{"formula": "Ga4Al3N3P4", "sg": "Cm", "case": "neutral Al vacancy (next to 1 N), 42-atom cell", "xc": "PBEsol", "remark": "doubtful", "net spin magnetic moment per cell [Bohr magnetons]": 0.297, "largest atomic spin magnetic moment [Bohr magnetons]": 0.034}
{"formula": "Ta₃PbS₆", "sg": "P6₃/mcm", "case": "neutral antisite lead on the sulfur sublattice (Pb_S), simulation box of 40 atoms", "xc": "r²SCAN+SOC", "D(E) averaged from about 0.4 eV below to about 0.4 eV above EF [states/eV per atom]": 0.300}